DFT results

formula; space group; system; functional; remark; magnetization M [μB per atom]
CoBaSiO6; P312; -; PBEsol+SOC; not the ground state; 0.3
NiPtIrHf; Pmmm; using the TiIrPtNi cell parameters; rMS-RPBEl; -; 0.1
eta-Mn3N2; -; -2.4% strain along [001], no Poisson relaxation; HSE06; -; 0.0
GaFe5; Cmmm; ε_biax = -1.6% in the (001) plane; WC; -; 1.8